Task: estimate the r2SCAN on HSE06 geometries result for As on C's site next to a vacancy of C in C (Fd-3m) (charge +1, spin 1, about D3d symmetry, nucleus: C with 4 C at 1.54 to 1.56 Å, 2.46 Å from the atom with the most spin, mean of 6 alike) (remark: in a test radical the isotropic part was over 25% off the all-electron value).
Answer: isotropic ¹³C hyperfine coupling constant 3.98 MHz and b(¹³C) (where A∥ = a + 2b) 1.20 MHz

Task: estimate the HSE06 on r2SCAN+rVV10 geometries result for antipolar orthorhombic (Pbca) ZrO2 with Ba on 3.12% of the cation sites and compensating vacancies on 1.56% of the O sites (clamped to the polar phase's (001) plane at +2% biaxial strain, in its own lowest orientation, one quasi-random Zr31BaO63 cell) (remark: not checked against measurements).
Answer: calculated band-gap energy (counting any defect levels) 5.3 eV

Task: estimate the r2SCAN result for H at a vacancy trap on the Ti sublattice of tetragonal TiAl (P4/mmm) (remark: not checked against measurements; run without spin, though r2SCAN would give the crystal moments).
Answer: base-10 logarithm of the number of vacancies per host atom needed to bind half of the hydrogen atoms at 100 °C -4.0, base-10 logarithm of the number of vacancies per host atom needed to bind half of the hydrogen atoms at 400 °C -2.6 and base-10 logarithm of the number of vacancies per host atom needed to bind half of the hydrogen atoms at 800 °C -2.0

Q: What does r2SCAN+rVV10 give for a free-standing (112) film of 8 cation layers cut from tetragonal (P42/nmc) HfO2 (indexed on a 3.6 × 3.6 × 5.2 Å cell, with 1 × (O replaced by NH) on each face per 36 Å² cell) (remark: not checked against measurements; it may have no barrier to the lower form; only metastable)?
A: The surface energy (mean of both faces, relative to the crystal and free NH3 and H2O at 0 K) is 2.5 J m⁻², the total energy referenced to the monoclinic (P21/c) bulk crystal and isolated NH₃ and H₂O at T = 0 K is 825.5 meV per cation, the E_sub per O replaced by NH (referenced to the clean slab, NH₃ consumed, H₂O formed, negative if favored) is 0.844 eV and the E − E_min (E_min: lowest energy found for this film) is 52 meV per cation.

Task: estimate the detailed balance with unit sticking on RPBE//rev-vdW-DF2 result for BH₂Br* on W(110) (remark: the same calculation in rev-vdW-DF2 missed its lab check on binding energies).
Answer: log10 of the desorption rate constant in s⁻¹ at 200 °C -6.9, log10 of the desorption rate constant in s⁻¹ at 300 °C -2.8 and log10 of the desorption rate constant in s⁻¹ at 400 °C 0.2

Q: What does LAK on r2SCAN geometries give for an In atom (bonded to 4 O and 1 H; to 5 O without the defect; 1.90 Å from the defect) at an O vacancy holding one H (charge +1; as H on metal; the missing O was bonded to 1 In, 1 Ga and 1 Zn; nearest metals In at 2.1 Å, Zn at 2.4 Å, Ga at 3.3 Å, In at 3.5 Å and Zn at 3.7 Å) in amorphous InGaZnO₄ with a low mass density of 5.24 g cm⁻³ (remark: such values missed their lab check, which had only other elements; a learned potential made the glass; includes a lasting rearrangement of the glass; the sign means little, as η is near 1)?
A: The QCC C_Q for In-115 is -200 MHz.

Task: estimate the r2SCAN+rVV10 result for wurtzite AlN alloyed with Mg and Hf at 12.5% and 12.5% of the cation sites, respectively (stress-free, one quasi-random Al36Mg6Hf6N48 cell).
Answer: density ρ 4.441 g/cm³, effective polar-mode frequency perpendicular to the c-axis 627 cm-1 and effective polar phonon frequency parallel to c 506 cm-1

Q: What does transition-state theory on ωB97M-V//r2SCAN+rVV10 give for the ligand transfer F* + HI → I* + HF, which hands I to a top Zr atom (originally bonded to 5 F and 3 O) on fluorinated m-ZrO₂(-111), F areal density 18.0 × 10¹⁴ cm⁻² (1.33 nm² cell) (remark: r2SCAN+rVV10 missed its lab check on barriers; a lower path may exist; the starting site has a lower form; the surface is metastable, as it has a lower form)?
A: The log10 of the reaction rate per free site (s⁻¹) from the gas at 1 Torr and 150 °C is -5.4, the log10 of the reaction rate per free site (s⁻¹) from the gas at 1 Torr and 250 °C is -3.9, the log10 of the reaction rate per free site (s⁻¹) from the gas at 1 Torr and 350 °C is -2.8, the log10 of the rate constant (s⁻¹) from the adsorbed state at 150 °C is 0.1, the log10 of the rate constant (s⁻¹) from the adsorbed state at 250 °C is 2.4 and the log10 of the rate constant (s⁻¹) from the adsorbed state at 350 °C is 4.0.

Task: estimate the harmonic transition-state theory on rev-vdW-DF2 result for the reaction Al(C2H5)2(EtCp)* → Al(C2H5)2* + (EtCp)* on Al/Ir-terminated IrAl(110) (remark: this method missed its lab check on barriers).
Answer: log₁₀ of the forward rate constant k_f (s⁻¹) at 200 °C 5.9, log₁₀ of the forward rate constant k_f (s⁻¹) at 300 °C 7.2, log₁₀ of the forward rate constant k_f (s⁻¹) at 400 °C 8.2, log10 k_b (s⁻¹ per site, unit coverages) at 300 °C 6.8 and log10 of the reactive sticking coefficient at 300 °C 0.0

Task: estimate the RPBE//PBE0-D3(BJ) result for the gas-phase reaction cyclo[CH(CH3)CH2CH2CH2CH2CH2] → cyclo[C(CH3)CH2CH2CH2CH2CH2] + H (remark: not checked against measurements).
Answer: molar reaction enthalpy at 298 K 366.3 kJ/mol

Q: What does LAK on r2SCAN geometries give for an O atom (bonded to 2 Ga and 1 Zn at 1.83 to 1.96 Å) in amorphous GaZnO_x (Ga/Zn = 5/1) (defect-free, quenched sample 1) (remark: such values missed their lab check; a learned potential made the glass)?
A: The nuclear quadrupole coupling constant C_Q of ¹⁷O is 4.53 MHz.

Task: estimate the r2SCAN-D4/SMD//B3LYP-D4 with no outer waters result for the formation of [Cu(C₄H₁₃N₃)(H₂O)₂]²⁺ from [Cu(H₂O)₆]²⁺ and C₄H₁₃N₃ with release of 4 H₂O in aqueous solution (ligand, in any protonation state: diethylenetriamine) (remark: the same calculation in ωB97M-V/SMD missed its lab check; the method's mean absolute error on like measurements is 8.8 log units).
Answer: log stability constant (log₁₀ K) at 25 °C 31.1

Q: What does LDA give for wurtzite AlN alloyed with Sb at 8.33% of the cation sites (stress-free, one quasi-random Al44Sb4N48 cell, single domain) (remark: not checked against measurements)?
A: The piezoelectric constant e33 is 0.97 C/m2, the piezoelectric constant e31 is -0.52 C/m2, the piezoelectric constant e15 is -0.13 C/m2 and the clamped-film piezoelectric coefficient e31,f is -0.81 C/m2.

Task: estimate the r2SCAN+rVV10 result for Sc-doped monoclinic Hf₀.₅Zr₀.₅O₂ (P21/c) with Sc on 6.25% of cation sites and charge-compensating vacancies on 1.56% of O sites (clamped to the polar phase's (001) plane at +2% biaxial strain, in its own lowest orientation, one quasi-random Hf15Zr15Sc2O63 cell) (remark: not checked against measurements).
Answer: energy above the polar Pca2_1 film -71.5 meV per formula unit

Task: estimate the rev-vdW-DF2//r2SCAN+rVV10 result for the reaction HfCl4 → HfCl3* + Cl* at a full inhibitor layer of ethanol (bound by EtOH → C2H5O* + H*; 5.1 per nm²), less one molecule per cell, on clean TiSi₂(001) with the C54 structure (1.57 nm² cell) (remark: not checked against measurements; the inhibitors move aside, over an unknown barrier; the slab has a lower form).
Answer: ΔE, separated reactants → adsorbed products -0.97 eV

Task: estimate the RPBE result for bcc Mo asymmetric Σ27 35.4° (1 -4 1)/(-11 -4 5) grain boundary with interstitial C (site ranked 50 of 67 from the most stable by a learned potential, 0.79 solute atoms per nm²) (remark: not checked against measurements).
Answer: binding energy relative to the solute's most stable bulk Mo site, negative when bound -0.30 eV